Simulation summary

Within rev-vdW-DF2, Mo4SSeTe6 (Pm) (-0.75% uniaxial strain along [010]) is found to have a mean electron mass of 0.54 electron masses. AlInO3 (R-3c) (on the lattice of ScInO3) was studied in r2SCAN, where its mean electron mass equals 0.21 electron masses. Within PBE+D3(BJ), rock salt KF (+1% uniaxial deformation along [001]) is found to have a mean electron mass of 0.55 electron masses. HfSiC2 (R3m, no. 160) was studied in PBEsol (remark: doubtful), where its mean electron mass equals 0.43 electron masses.